* (11-20)-oriented SnAuNiSb surface (P3m1, no. 156), 4.1 Å thick film: optB86b-vdW DOS within ~0.2 eV of EF 0.587 states/eV per atom
* Ge3Si2C (Cm): MS2 calculated energy gap 0.00 eV
* tungsten digermanide (I4/mmm, no. 139), chromium replacing germanium, substituted fraction x = 1/18: DFT-HSE06 DOS within ~0.4 eV of EF 0.217 states/eV per atom, electron spin polarization in an energy window around EF 26.38 %, total spin moment ms of the cell 2.664 Bohr magnetons, maximum site-projected spin moment 3.515 Bohr magnetons
* MgC5P2H16O9Cl2 (P-1): r²SCAN+D3(BJ) calculated largest eigenvalue gap in the neighborhood of the Fermi level 5.116 eV, calculated gap between the highest occupied and lowest unoccupied levels 5.116 eV
* (100)-oriented ordered CdS0.2Se0.8 surface (I-4, no. 82), 19.1 Å thick film: DFT-HSE06 calculated minimum direct energy gap 1.297 eV
* KAg2AlF6 (R-3), Cs substituting for K, 1 in 4: HISS calculated largest eigenvalue gap in the neighborhood of the Fermi level 5.514 eV, calculated gap between the highest occupied and lowest unoccupied levels 5.514 eV
* Cu3YLa2O6 (C2/m, no. 12): DFT-r2SCAN calculated minimum direct energy gap 2.850 eV
* Au4Fe (I4/mmm, no. 139): DFT-r2SCAN V/N 16.6 Å^3/atom